According to Boltzmann equation in the hybrid HSE06, CdGaSbS (R3m) has a fractional contribution of the wave-like channel to κph at room temperature (BTE, HSE06 force constants) of 0.50 %, a ratio of largest to smallest principal lattice thermal conductivity at room temperature from the phonon Boltzmann equation at the HSE06 level of 1.11, a κL along the lowest-κ direction at room temperature (HSE06, BTE) of 10.83 W m-1 K-1, a HSE06-BTE average phonon linewidth normalized by frequency at room temperature of 1.04 % and an average lattice thermal conductivity at room temperature (HSE06) of 11.6 W m-1 K-1.
At the Boltzmann equation in the hybrid HSE06 level, beta-Sr2SiO4 (P21/c) shows a fractional contribution of the wave-like channel to κph at room temperature (BTE, HSE06 force constants) of 26.29 %, a ratio of largest to smallest principal lattice thermal conductivity at room temperature from the phonon Boltzmann equation at the HSE06 level of 1.47, a κL along the lowest-κ direction at room temperature (HSE06, BTE) of 1.39 W m-1 K-1, a mode-averaged phonon linewidth normalized by frequency at room temperature with the HSE06 hybrid functional of 3.6 % and an average lattice thermal conductivity at room temperature from the Boltzmann transport equation (HSE06) of 1.66 W m-1 K-1.
At the Boltzmann equation in the hybrid HSE06 level, Sc3GeN2 (P63/mmc) shows a fractional contribution of the wave-like channel to κph at room temperature (BTE, HSE06 force constants) of 2.44 % and a mode-averaged phonon linewidth normalized by frequency at room temperature with the HSE06 hybrid functional of 2.0 %.
At the Boltzmann equation in the hybrid HSE06 level, delafossite copper(I) ferrite (R-3m) shows a fractional contribution of the wave-like channel to κph at room temperature (BTE, HSE06 force constants) of 0.74 % and a HSE06-BTE average phonon linewidth normalized by frequency at room temperature of 1.88 %.
In the lab, LuAlO3 (Pnma) shows a thermal conductivity of 11 W/(m K) (perovskite, single crystal, undoped, approximate literature average). According to Boltzmann equation in the hybrid HSE06, lutetium orthoaluminate (LuAlO3) (Pnma) has a fractional contribution of the wave-like channel to κph at room temperature (BTE, HSE06 force constants) of 4.92 %, a ratio of largest to smallest principal lattice thermal conductivity at room temperature from the phonon Boltzmann equation at the HSE06 level of 1.13, a κL along the lowest-κ direction at room temperature (HSE06, BTE) of 9.79 W m-1 K-1, a mode-averaged phonon linewidth normalized by frequency at room temperature with the HSE06 hybrid functional of 1.5 % and an average lattice thermal conductivity at room temperature from the Boltzmann transport equation (HSE06) of 10.61 W m-1 K-1.
According to Boltzmann equation in the hybrid HSE06, Sc2ZrO5 (Cmc21) has a fractional contribution of the wave-like channel to κph at room temperature (BTE, HSE06 force constants) of 3.77 %, a ratio of largest to smallest principal lattice thermal conductivity at room temperature from the phonon Boltzmann equation at the HSE06 level of 1.36, a κL along the lowest-κ direction at room temperature (HSE06, BTE) of 10.71 W m-1 K-1, a HSE06-BTE average phonon linewidth normalized by frequency at room temperature of 1.66 % and an average lattice thermal conductivity at room temperature (HSE06) of 13.1 W m-1 K-1.
According to Boltzmann equation in the hybrid HSE06, Zr2TlN MAX phase has a fractional contribution of the wave-like channel to κph at room temperature (BTE, HSE06 force constants) of 0.39 % and a HSE06-BTE average phonon linewidth normalized by frequency at room temperature of 0.58 %.
At the Boltzmann equation in the hybrid HSE06 level, Mg2CdZnS4 (I-42m) shows a fractional contribution of the wave-like channel to κph at room temperature (BTE, HSE06 force constants) of 1.25 %, a ratio of largest to smallest principal lattice thermal conductivity at room temperature from the phonon Boltzmann equation at the HSE06 level of 1.33, a κL along the lowest-κ direction at room temperature (HSE06, BTE) of 8.66 W m-1 K-1, a HSE06-BTE average phonon linewidth normalized by frequency at room temperature of 1.12 %, an average lattice thermal conductivity at room temperature from the Boltzmann transport equation (HSE06) of 10.58 W m-1 K-1 and a κl,avg (HSE06, T = 300 K, grain size 20 nm) of 2.62 W m-1 K-1.
At the Boltzmann equation in the hybrid HSE06 level, Na2CdSnS4 (I-4) shows a fractional contribution of the wave-like channel to κph at room temperature (BTE, HSE06 force constants) of 5.52 %, a ratio of largest to smallest principal lattice thermal conductivity at room temperature from the phonon Boltzmann equation at the HSE06 level of 1.06, a κL along the lowest-κ direction at room temperature (HSE06, BTE) of 2.37 W m-1 K-1, a HSE06-BTE average phonon linewidth normalized by frequency at room temperature of 3.08 % and an average lattice thermal conductivity at room temperature (HSE06) of 2.42 W m-1 K-1.
According to Boltzmann equation in the hybrid HSE06, LS2 (Li2Si2O5) (Ccc2) has a fractional contribution of the wave-like channel to κph at room temperature (BTE, HSE06 force constants) of 7.19 %, a ratio of largest to smallest principal lattice thermal conductivity at room temperature from the phonon Boltzmann equation at the HSE06 level of 1.59, a HSE06 lattice thermal conductivity along the least conductive direction at room temperature of 6.44 W m-1 K-1, a HSE06-BTE average phonon linewidth normalized by frequency at room temperature of 1.64 % and an average lattice thermal conductivity at room temperature from the Boltzmann transport equation (HSE06) of 8.23 W m-1 K-1.
At the Boltzmann equation in the hybrid HSE06 level, PtVO4 (I41md) shows a fractional contribution of the wave-like channel to κph at room temperature (BTE, HSE06 force constants) of 2.22 % and a HSE06-BTE average phonon linewidth normalized by frequency at room temperature of 1.20 %.
According to Boltzmann equation in the hybrid HSE06, SrAlO(BO3) (Cccm) has a fractional contribution of the wave-like channel to κph at room temperature (BTE, HSE06 force constants) of 21.61 %, a ratio of largest to smallest principal lattice thermal conductivity at room temperature from the phonon Boltzmann equation at the HSE06 level of 2.91, a HSE06 lattice thermal conductivity along the least conductive direction at room temperature of 1.04 W m-1 K-1, a HSE06-BTE average phonon linewidth normalized by frequency at room temperature of 3.87 % and an average lattice thermal conductivity at room temperature from the Boltzmann transport equation (HSE06) of 1.91 W m-1 K-1.